| Compound | Symmetry | Theory | Remark | Effective mass of electrons [m₀] |
|---|---|---|---|---|
| Cs$_{2}$SrCdBr$_{6}$ | Fm$\bar{3}$m | r2SCAN meta-GGA | - | 0.35 |
| AuAgCl$_{6}$ | P312 | HSE06 hybrid DFT | - | 0.97 |
| Al$_{7}$AsSb$_{6}$ | R3m | MS1 | - | 0.18 |
| Sr$_{2}$AgAuO$_{4}$ | C2/m | r2SCAN+D4 | - | 0.36 |
| BaPtSO6 | P312 | DFT (PBEsol) | - | 1.99 |
| sodium tin trichloride | R3c | vdW-DF | - | 1.24 |
| TiAs$_{2}$O$_{6}$Cl$_{2}$ | P$\bar{3}$ | SCAN+rVV10 | - | 2.38 |
| In$_{4}$C$_{2}$SSe | I$\bar{4}$ | HSE12s | - | 0.10 |
| Al$_{2}$SnTe | I$\bar{4}$2d | DFT (PBEsol) | doubtful | 0.17 |
| Ga$_{2}$AlBN$_{4}$ | P$\bar{4}$2m | DFT (PBEsol) | - | 0.29 |
| Y$_{2}$InAlN$_{4}$ | P3m1 | MGGAC | - | 0.21 |
| Ga$_{2}$AlPSb$_{2}$ | Imm2 | LAK | - | 0.27 |